DFT results

## wurtzite-structure AlN containing 12.5 at.% beryllium and 12.5 at.% titanium relative to total cations, stress-free, Al36Be6Ti6N48 SQS supercell, one configuration
HSE results
remark: the same calculation in r2SCAN+rVV10 missed its lab check
k_t^2: 12.8 %

## anatase-phase TiO2/ZrO2 superlattice with (001) interfaces, 3 and 1 cation planes in turn, stress-free, space group C2, the ideal anatase cell's axes a ≤ b, single domain at 0 K and fixed strain
GGA-PBEsol results
remark: the same calculation in r2SCAN+rVV10 missed its lab check; the cell is polar, so this may be a frozen ferroelectric's response
dielectric constant κ normal to the layers, averaged over the field range ±1 MV/cm: 25.2
induced polarization P_ind (1 MV/cm, E ⊥ layers): 2.14 μC cm⁻²
energy stored per unit volume at 1 MV/cm along the layer normal: 1.08 J/cm³

## indium zinc oxide (amorphous, 1 In per 1 Zn), O atom (bonded to 2 In and 2 Zn; 2.78 Å from the defect) at interstitial H (charge +1; as a hydroxyl; nearest metals Zn at 2.3 Å, Zn at 2.5 Å, In at 2.7 Å, Zn at 2.7 Å and In at 2.9 Å)
r²SCAN results
remark: not checked against measurements; a learned potential made the glass; includes a lasting rearrangement of the glass; without the cell's charged background, about 0.2 eV higher per unit of positive charge; with the core hole its sign may differ
initial-state O 1s core-level shift (CLS) from the mean O binding energy in the defect-free film: 0.23 eV
defect-induced initial-state shift in the O 1s binding energy of the same atom: -0.07 eV

## CuAu-I Ga0.5Al0.5As, Ag_i center, ordered phase of the alloy
DD-RSH-CAM results
remark: a lower state may be missing; this method missed its lab check
most positive stable charge state: 1 e

## clean (110) surface of tungsten, reaction Ru(EtCp)2 → C14H17Ru* + H* (by C-H scission; Ru(EtCp)2 = bis(ethylcyclopentadienyl)ruthenium) at a full inhibitor layer of butanethiol (bound by BuSH → C4H9* + S* + ½ H2; 2.7 per nm²), surface cell area 1.48 nm²
optB88-vdW//r2SCAN+rVV10 results
remark: not checked against measurements; the inhibitors move aside, over an unknown barrier
ΔE_r for forming the adsorbed products from the non-interacting reactants: -0.37 eV

## H4SiO4 in aqueous solution, singlet, protonated at O ×4; ligand, in any protonation state: silicate
ωB97M-V/SMD//B3LYP-D4 with no outer waters results
most negative donor atom charge (IAO): -0.92 e
net atomic charge of the most positive H from IAO population analysis: 0.428 e

## clean Si(001)-(2×1) apart from the reaction site, reaction SiCl2* → SiCl* + Cl* (decomposition of an adsorbed fragment; the group's Cl moves to a surface Si atom that is bonded to its site) bridging neighbouring atoms of two dimers in one row (Si and Si), 2.36 nm² supercell
r2SCAN+rVV10 results
remark: the saddle covers only part of the step
d(Cl–Si) at the TS (bond formed): 2.59 angstrom
TS bond length of the Si–Cl bond that is cleaved: 2.24 angstrom
ν_i(TS), lower bound: 70 cm⁻¹

## the reaction 5/2 [Al(N(CH3)2)3]2(g) + TiI4(g) → TiAl(s) + 4 Al(N(CH3)2)2I(g) + 7/2 HN(CH3)2(g) + 7/2 CH3NCH2(g)
RPBE//rev-vdW-DF2 results
remark: this method missed its lab check, putting depositions too far uphill
reaction energy from total electronic energies: 5.90 eV
ΔG at 200 °C with each gas at 1 bar: -1.12 eV
ΔG at 300 °C with each gas at 1 bar: -2.48 eV
ΔG at 400 °C with each gas at 1 bar: -3.83 eV

## interstitial H near the a-Al2O3/a-InGa3Zn2O8 interface, z = 0.9 Å into a-InGa3Zn2O8 (z = 0 at interface 1), nearest bonded atoms 1 O at q = +1, 1 Ga and 1 Zn at q = -1, ε_F = ε_VBM of a-InGa3Zn2O8, μ set by molecular H2
HISS results
remark: one site in one model; not checked against measurements
E_f (q = +1): -4.10 eV

## 4H-silicon carbide, (V_Si + V_C) complex, 4H polytype, charge -1, spin 1/2, on the quasi-cubic site of C and the quasi-cubic site of Si, about Cs symmetry, nucleus: Si with 4 C at 1.84 to 1.90 Å, 1.84 Å from the atom with the most spin
r2SCAN on HSE06 geometries results
remark: the isotropic part lacks core polarization
isotropic ²⁹Si hyperfine parameter A_iso: 27.9 MHz
²⁹Si dipolar hyperfine coupling T (A∥ = a_iso + 2T): 0.81 MHz

## a-TiO2 (4.1 OH/nm²), H2O adsorbed on a full inhibitor layer of butanethiol (bound by BuSH + OH* → C4H9S* + H2O; 2.7 per nm²), surface cell area 1.46 nm²
r2SCAN+rVV10 results
remark: one patch of a glass that a learned potential made
closest approach of the molecule's O to any surface Ti atom: 2.29 angstrom
net Bader charge of the adsorbed molecule: 0.03 e

## non-crystalline As2Se3, reaction As-Se + H2O → As-OH + H-Se of one molecule with one As-Se bond, at one 2.4 Å bond picked as typical, with the attacked As bonded to 3 Se, and the leaving Se to 1 Se and 1 As at an angle of 97° to the bond
r2SCAN on r2SCAN+rVV10 geometries results
remark: barely checked against measurements; a learned potential made the glass; probably about 0.2 eV too low, to judge by coupled cluster on molecules
transition-state energy relative to the gas-phase molecule and pristine glass: 1.43 eV
activation energy relative to the molecule's lowest-energy state next to the bond: 1.77 eV

## amorphous InGaZnO4 (a-InGaZnO4), O atom (bonded to 1 In, 1 Ga and 2 Zn; 3.90 Å from the defect) at interstitial H (charge +1; as a hydroxyl; nearest metals Ga at 2.5 Å, Zn at 2.5 Å, Zn at 2.5 Å, Zn at 2.6 Å and Ga at 3.0 Å)
HSE06 on r2SCAN geometries results
remark: such values missed their lab check; a learned potential made the glass
oxygen-17 quadrupolar coupling C_Q: -2.69 MHz

## elementary step *Al(CH3)3 + *MoO2F2 → *Al(CH3)3F + *MoO2F on the Mo(110) surface
RPBE//rev-vdW-DF2 results
remark: this method puts whole depositions too far uphill
ΔE_rxn (species adsorbed separately): -0.19 eV

## bare TiSi2 (C54) (001), reaction Ru(dmpd)2 → C14H21Ru* + H* (by C-H scission; Ru(dmpd)2 = bis(2,4-dimethylpentadienyl)ruthenium), surface cell area 1.57 nm²
optB88-vdW//r2SCAN+rVV10 results
remark: not checked against measurements; other bonds change too; the slab has a lower form
energy change from isolated reactants to adsorbed products, surface annealed: -2.82 eV

## pristine rhodium (111) substrate, Ru atom (in C8H10O2Ru; bonded to 6 C, and to Rh of the surface) of the adsorbed product of the step Ru(dmbd)(CO)3 → Ru(dmbd)(CO)2* + CO* (dmbd = 2,3-dimethylbutadiene), areal coverage of 1.01 per square nanometer
RPBE ΔSCF on r2SCAN+rVV10 geometries results
remark: not checked against measurements; the product may have lower forms; less sure for a transition metal in a compound
core-level Ru 3d5/2 binding-energy shift (relative to Ru bonded to 7 C in gaseous Ru(dmbd)(CO)3, after adding the adsorbate-free surface's work function): -2.14 eV

## cubic BAs in F-43m, interstitial P, charge -1, no free-carrier scattering, 1e20 defects/cm³, 300 K, relaxation-time approximation
r2SCAN + T-matrix and Boltzmann transport results
remark: this method missed its lab check on dopants that give free carriers
upper cutoff frequency for 50% of the cumulative phonon thermal conductivity: 2.0 THz
phonon mean free path ℓ at which the normalised accumulated κ is 50%: 740 nm

## one Co atom on free-standing monolayer 1T-HfSe2 with two Se vacancies, one in each face and as close as they can be
rev-vdW-DF2 on r2SCAN+rVV10 geometries results
remark: the same calculation in r2SCAN+rVV10 missed its lab check; may not be converged; the empty opening is metastable
adsorption energy at the most stable site, relative to the isolated atom (positive = bound): 5.25 eV
E_TS (through-sheet penetration, free atom = 0): -3.96 eV
energy at the most stable site relative to an adatom on the pristine sheet: -1.62 eV
energy change from an adatom on the pristine sheet to the transition state for crossing the sheet: -0.33 eV

## Cl + Ni system (two neutral atoms in free space), zero of energy at infinitely separated atoms, lowest electronic state obtained
scalar-relativistic r2SCAN results
remark: not checked against measurements
energy relative to the separated atoms at R = 0.5 Å: 910.2 eV
energy relative to the separated atoms at R = 0.6 Å: 510.0 eV
energy relative to the separated atoms at R = 0.7 Å: 277.1 eV
energy relative to the separated atoms at R = 0.8 Å: 155.8 eV
energy relative to the separated atoms at R = 0.9 Å: 91.89 eV
energy relative to the separated atoms at R = 1 Å: 56.38 eV

## amorphous multicomponent oxide with In, Ga and Zn cations in a mole ratio of 3:1:1, O atom (bonded to 3 In and 1 Zn; 3.10 Å from the defect) at an O vacancy (charge 0; the missing O was bonded to 2 In, 1 Ga and 1 Zn; nearest metals In at 1.4 Å, Ga at 1.7 Å, Zn at 2.5 Å, In at 2.5 Å and In at 3.7 Å)
r²SCAN results
remark: such values missed their lab check; a learned potential made the glass
oxygen-17 quadrupolar coupling C_Q: 2.35 MHz
quadrupole asymmetry parameter η: 0.76

## tetragonal NaZnSb (sodium zinc antimonide) in #129, after r2SCAN structural relaxation
PBEsol + Boltzmann transport with a constant relaxation time results
remark: the same calculation in r2SCAN missed its lab check on Hall coefficients for a constant mean free path; it has a gap, or nearly one, in some functional, so may be no metal; so anisotropic that a polycrystal's value can lie far from the mean
ordinary R_H (B ∥ a, B → 0, 295 K): 76.6 ×10⁻¹⁰ m³/C
ordinary weak-field Hall coefficient at 295 K with the field along the c axis (negative for electron-like carriers): -41.8 ×10⁻¹⁰ m³/C
directionally averaged low-field Hall coefficient R_0 at T = 295 K: 37.1 ×10⁻¹⁰ m³/C

## HF2⁻-induced splitting of Ga(OH)2(H2O)-OGa(OH)2(H2O) (Ga2O3 model cluster) at its Ga–O bond under aqueous conditions, 1 M etchant, 3 more waters treated explicitly, bond from the metal to the incoming group forms first
LC-ωPBE-D3(BJ)/SMD//B3LYP-D4 results
remark: this method missed its lab check; rough, as its top isn't a saddle; the metal has fewer neighbors than in many solids, so may react far more easily than its film; the metal may hold too few waters; ωB97M-V's barriers on metals are below measured ones; forms with a further bridge, which can be much lower, were left out
free energy of activation ΔG_act (25 °C, max. rise from reactants or any prior minimum): 17.3 kJ mol⁻¹
log10(k_Eyring/s⁻¹) per bond at 25 °C with 1 mol/L etchant: 9.8

## ferroelectric Pca2_1 Hf0.5Zr0.5O2(111) film sandwiched between Ru(0001) electrodes under short-circuit conditions, 6 cation planes thick, ordered alloy, hcp Ru strained to fit the film, abrupt single-domain model, polarization counted from cubic fluorite, with La in place of all the outermost cations and 1/2 O removed for each outermost cation at its top interface, polarized away from the top interface, planes counted from the interface that the polarization points away from
r2SCAN+rVV10 results
remark: not checked against measurements
avg. cation Bader charge, cation plane no. 1: 1.97 e
avg. cation Bader charge, cation plane no. 2: 2.67 e
avg. cation Bader charge, cation plane no. 3: 2.67 e
avg. cation Bader charge, cation plane no. 4: 2.67 e
avg. cation Bader charge, cation plane no. 5: 2.67 e
avg. cation Bader charge, cation plane no. 6: 2.53 e

## bare Cu(111), reaction HfCp(NMe2)3 → Hf(C5H5)(NMe2)2* + NMe2* (HfCp(NMe2)3 = (cyclopentadienyl)tris(dimethylamido)hafnium) at a full inhibitor layer of ethanethiol (bound by EtSH → C2H5S* + ½ H2; 6.1 per nm²), less one molecule per cell,, 1.48 nm² cell
rev-vdW-DF2//r2SCAN+rVV10 results
remark: not checked against measurements; a surface atom is drawn up, over an unknown barrier; from a constrained structure, not a true saddle
transition-state energy relative to the separated reactants: 2.08 eV
activation barrier from the adsorbed state: 2.66 eV
change in transition-state energy due to the inhibitor (inhibited − uninhibited, most favorable site on each): 2.27 eV

## hexagonal NbSi2 (niobium disilicide) in #181, (10-11) slab, outer planes as cut: NbSi/Nb/NbSi/Si at depths of 0.0/0.6/1.2/1.7 Å
rev-vdW-DF2 results
remark: not checked against measurements
vacuum work function: 4.14 eV
measured: NbSi2 (P6222): work function = 4.19 eV (298 K)

## N_O defect in a-In-Ga-O (In/Ga = 2/1)
r²SCAN results
remark: a learned potential made the glass; not checked against measurements, and a related check on crystals missed; the sites that gave a value needn't be typical
site-to-site standard deviation of the oxygen vacancy filling energy (from ½N2, charge 0 → -1, E_F at the conduction band minimum): 0.62 eV
site-to-site standard deviation of the oxygen vacancy filling energy (from ½N2, charge +2 → -1, E_F at the conduction band minimum): 0.68 eV

## a-Al2O3 (7.2 OH/nm²), reaction C5H15N2OSi* + H* → C5H16N2OSi at a full inhibitor layer of tris(dimethylamino)(methyl)silane (bound by SiMe(NMe2)3 + H* → SiC5H15N2* + C2H7N; 1.8 per nm²), surface cell area 1.11 nm²
HSE06-D3(BJ)//r2SCAN+rVV10 results
remark: r2SCAN+rVV10 missed its lab check on layers' densities and losses; one patch of a glass that a learned potential made; the slab has a lower form
E_a: 0.77 eV
reaction energy ΔE, products in the adsorbed state: 0.69 eV
ΔE_rxn (separated products): 2.04 eV
E_des of the gaseous product: 1.35 eV

## ScN in Fm-3m, coherent twin boundary through the anions on (111)
r²SCAN results
remark: not checked against measurements
fault energy per unit area: 1296 mJ/m²

## monoclinic zirconia in #14, (V_O + N_O) complex, lowest formation energy configuration for each q
r²SCAN results
remark: not checked against measurements
relaxation volume in charge state +1 with the Fermi level at the valence band maximum: 1.0 Å³
defect relaxation volume in charge state +1 at E_F = E_CBM: 1.2 Å³
gradient of formation energy against tensile biaxial strain, (001) plane, charge +1, p-type limit (E_F at VBM): 22 meV/%
dE_f/dε (uniaxial stress ∥ [100], tensile ε > 0, q = +1, E_F = E_VBM): 9 meV/%

## the gas-phase reaction Si(NMe2)3(Me-amd) → Si(NMe2)2(Me-amd) + NMe2, Me-amd: N,N'-dimethylacetamidinato
a collision-limit estimate on CCSD(T)//PBE0-D3(BJ) results
remark: not checked against measurements
maximum possible log10 k∞ at 200 °C, k∞ in s⁻¹: -19.4
maximum possible log10 k∞ at 300 °C, k∞ in s⁻¹: -12.5
maximum possible log10 k∞ at 400 °C, k∞ in s⁻¹: -7.6

## tetragonal Ir2BaB2 in #139, after r2SCAN structural relaxation
PBEsol + Boltzmann transport with a constant mean free path results
remark: the same calculation in r2SCAN missed its lab check
ordinary R_H (B ∥ a, B → 0, 295 K): -7.58 ×10⁻¹⁰ m³/C
ordinary weak-field Hall coefficient at 295 K with the field along the c axis (negative for electron-like carriers): 13.2 ×10⁻¹⁰ m³/C
directionally averaged low-field Hall coefficient R_0 at T = 295 K: -0.658 ×10⁻¹⁰ m³/C

## vacancy on an O site in a stack of m-HfO2(001) with TaC(001) electrodes on both sides, within the monoclinic HfO2 layer, d = 4.6 Å from the electrode's outermost plane, interface 1, 3 Hf neighbours, 7.5×10¹³ cm^-2
HSE results
remark: one site in one model
defect charge state q at the Fermi level of the electrode: 0.00 e
change in the electrode's Bader electron count caused by the defect: -0.01
shortest Hf–Hf interatomic distance across the vacancy: 3.37 angstrom